{"formula": "hydrogenated amorphous silicon carbonitride (SiCN:H) with 39% H (modelled as Si36N22C28H54)", "case": "reaction Si-CH3 + HCl → Si-Cl + CH4 of one molecule with one Si-CH3 bond, at one 1.87 Å bond picked for a low transition state, with the attacked Si bonded to 1 N and 3 C, and the leaving C to 3 H and 1 Si at angles of 111°, 111° and 112° to the bond, in the product", "xc": "r²SCAN+rVV10", "remark": "the glass is a bond-switching model", "distance from the attacked Si to the molecule's Cl [Å]": 2.10}
{"formula": "hydrogenated amorphous silicon-carbon alloy (a-SiC:H) with 42 at.% H (model composition Si40C44H60)", "case": "reaction Si-CH3 + HCl → Si-Cl + CH4 of one molecule with one Si-CH3 bond, at one 1.88 Å bond picked for a low transition state and as typical, with the attacked Si bonded to 4 C, and the leaving C to 3 H and 1 Si at angles of 106°, 108° and 120° to the bond, in the product", "xc": "r²SCAN+rVV10", "remark": "the glass is a bond-switching model", "distance from the attacked Si to the molecule's Cl [Å]": 2.10}
{"formula": "Si22C22O33H66 supercell representing low-k OSG (SiCOH) with one terminal methyl per Si", "case": "reaction Si-CH3 + HCl → Si-Cl + CH4 of one molecule with one Si-CH3 bond, at one 1.84 Å bond picked as typical, with the attacked Si bonded to 3 O and 1 C, and the leaving C to 3 H and 1 Si at angles of 110°, 111° and 112° to the bond, in the product", "xc": "r²SCAN+rVV10", "remark": "the glass is a bond-switching model", "distance from the attacked Si to the molecule's Cl [Å]": 2.05}